Compound  Symmetry  Case  Functional  Remark  Result
Pd2GeSi  Pmn21, orthorhombic  -  DFT (PBEsol)  -  mean density of states in a window of roughly ±0.2 eV centred on EF 0.289 states/eV per atom
(11-20) PtCoO2 surface  R-3m, rhombohedral  5.6 Å thick film  DFT (PBEsol)  -  mean density of states in a window of roughly ±0.2 eV centred on EF 0.708 states/eV per atom; electron spin polarization in an energy window around EF -31.64 %; largest atomic spin magnetic moment 1.613 μ_B
LaYTe6  Amm2, orthorhombic  -  DFT (LDA)  -  mean density of states in a window of roughly ±0.2 eV centred on EF 0.250 states/eV per atom
MnP (manganese phosphide)  -  film with its surfaces parallel to the (100) planes, thickness of about 10 Å, with substitution of the outermost P by As  DFT (PBEsol)  -  mean density of states in a window of roughly ±0.2 eV centred on EF 0.825 states/eV per atom; electron spin polarization in an energy window around EF -7.16 %; largest atomic spin magnetic moment 2.248 μ_B
(010) Co4HfZrSi4 surface  C2/m, monoclinic  5.6 Å thick film  PW91  -  mean density of states in a window of roughly ±0.2 eV centred on EF 1.057 states/eV per atom
NbH (niobium monohydride)  I4/mmm, tetragonal  (001) slab, 7.9 Å thick film  DFT (PBEsol)  -  mean density of states in a window of roughly ±0.2 eV centred on EF 0.806 states/eV per atom
(110) Fe2PtPd surface  P4/mmm, tetragonal  3.8 Å thick film  DFT (PBE)  -  mean density of states in a window of roughly ±0.2 eV centred on EF 1.051 states/eV per atom; electron spin polarization in an energy window around EF -64.97 %; largest atomic spin magnetic moment 3.092 μ_B
SnGe  P-3m1  (10-10) surface, 7.4 Å film, hydrogen-capped  DFT (PBEsol)  -  mean density of states in a window of roughly ±0.2 eV centred on EF 0.059 states/eV per atom; γ (relative to bulk and molecular H2) 0.257 J m⁻²
(100) Co2NiSi6 surface  I4/mmm, tetragonal  7.6 Å thick film  DFT (LDA)  -  mean density of states in a window of roughly ±0.2 eV centred on EF 0.530 states/eV per atom
(100) Sr2CuO2Br2 surface  I4/mmm, tetragonal  6.0 Å thick film  DFT (LDA)  doubtful  mean density of states in a window of roughly ±0.2 eV centred on EF 0.339 states/eV per atom
PtNiSi  I-4m2, tetragonal  -  DFT (r2SCAN)  -  mean density of states in a window of roughly ±0.2 eV centred on EF 0.482 states/eV per atom; Fermi-surface average of vF 5.874 10⁵ m/s
CuSnO2  P4mm  sheet, 3 layers  rev-vdW-DF2  doubtful  mean density of states in a window of roughly ±0.2 eV centred on EF 0.296 states/eV per atom